Q: What does r2SCAN give for Co21Ge2B6 (Fm-3m) (at 600 K)?
A: The frequency below which heat is carried (50%) is 70 cm-1 and the frequency below which heat is carried (90%) is 200 cm-1.